ordered Rb₀.₅K₀.₅BiO₂(100) surface [C2, #5], film 6.5 angstroms in thickness / r2SCAN / specific surface energy 0.4 J m⁻²
Ba4In2O [I41/amd], (001) surface, 22.8 Å film / BEEF-vdW (remark: doubtful: it includes the strain energy of another functional's geometry) / specific surface energy 0.5 J m⁻²
RuCo₃Cu(112̄0) surface [R3m, #160], film 3.8 angstroms in thickness / PET-OMat-S (machine-learned potential) / specific surface energy 2.3 J m⁻²
KNa₂P(010) surface [Pmmn, #59], film 16.0 angstroms in thickness / PET-OMat-S (machine-learned potential) / specific surface energy 0.3 J m⁻²